DFT results

Cl3H4NPb (R3); HSE06+BSE; refractive index at 589 nm including excitonic effects 2.264
CuAl2-type FeSn2; HSE06 (remark: not the ground state); net magnetic moment μ 0.83 μB per atom